harmonic transition-state theory on rev-vdW-DF2 predicts that the reaction [CH3][N]1[SiH]2[N]([CH3])[C]12[CH3]* → cyclo[C(CH3)N(CH3)SiHN(CH3)]* on Co(0001) (remark: this method missed its lab check on barriers; it probably has a faster way to split; an earlier saddle may be higher; further bonds break past the saddle) has a log10 of the rate constant of the forward reaction in s⁻¹ at 200 °C of 3.6, a log10 of the rate constant of the forward reaction in s⁻¹ at 300 °C of 4.6, a log10 of the rate constant of the forward reaction in s⁻¹ at 400 °C of 5.3, a log10 of the reverse rate coefficient in s⁻¹ at 300 °C of 10.4 and a log10 of the reactive sticking probability at 300 °C of 0.0.

harmonic transition-state theory on r2SCAN+rVV10//rev-vdW-DF2 predicts that IrCl(CO)3* + Zn* → Ir(CO)3* + ZnCl* on Ir(111) predosed to 15.5 Zn per nm² (cell cross-section 1.03 nm^2) (remark: the same calculation in rev-vdW-DF2 missed its lab check on clean surfaces' barriers; it may split as it lands; the barrier may be too low, as DFT didn't follow the whole path; DFT didn't follow the whole path; may be too fast, as any rise to the separated fragments isn't counted) has a common logarithm of the rate constant of the forward reaction in s⁻¹ per site, at 200 °C and unit coverages of 9.5, a common logarithm of the rate constant of the forward reaction in s⁻¹ per site, at 300 °C and unit coverages of 10.0 and a common logarithm of the rate constant of the forward reaction in s⁻¹ per site, at 400 °C and unit coverages of 10.3.

harmonic transition-state theory on optB88-vdW//rev-vdW-DF2 predicts that the conversion of adsorbed CH2CH2I and adsorbed oxygen into adsorbed CH2ICH and adsorbed OH on W(110) (remark: the same calculation in rev-vdW-DF2 missed its lab check on barriers; the path's real top is probably higher; only an estimate, as no saddle converged) has a common logarithm of the rate constant of the forward reaction in s⁻¹ per site, at 200 °C and unit coverages of 2.5, a common logarithm of the rate constant of the forward reaction in s⁻¹ per site, at 300 °C and unit coverages of 4.5 and a common logarithm of the rate constant of the forward reaction in s⁻¹ per site, at 400 °C and unit coverages of 5.9.

harmonic transition-state theory on r2SCAN+rVV10//rev-vdW-DF2 predicts that the reaction Rh(cyclo[CH2CHCHCHCHCH])(MeCp)* → Rh(MeCp)* + cyclo[CH2CHCHCHCHCH]* on Rh(111) (remark: the same calculation in rev-vdW-DF2 missed its lab check on barriers; an adsorbate's ring lies on the surface, and has nearly left its metal; the barrier may be too low, as DFT didn't follow the whole path; the barrier may be far too high, as the path may not begin at the reactant's lowest pose; the slab's lower magnetic state isn't used) has a log10 of the rate constant of the forward reaction in s⁻¹ at 200 °C of 6.1, a log10 of the rate constant of the forward reaction in s⁻¹ at 300 °C of 7.3 and a log10 of the rate constant of the forward reaction in s⁻¹ at 400 °C of 8.2.